Simulation summary

compound, space group, case, functional, remark, result
Y2Pt3PdGa2, P3m1, "neutral Y-on-Pt antisite (next to 3 Ga, 1 Pd, 3 Pt and 4 Y), 32-atom cell, from the pure elements", HSE06, doubtful: it includes the strain energy of another functional's geometry, formation energy E_f 2.53 eV
orthorhombic RbTbCdTe₃, Cmcm, -, HSE06, not the ground state, calculated maximum gap around the Fermi energy 2.028 eV; calculated energy gap between occupied and unoccupied states 2.028 eV; largest local magnetic moment (spin contribution) 6.030 Bohr magnetons
hexagonal PbAt₂, P6₃mc, "2D sheet, 4 layers", SCAN, -, CBM depth below vacuum 4.02 eV
trigonal Co₂AlSi₂, P-3m1, "(10-10) face, 6.7 Å film", r²SCAN, -, WF 4.78 eV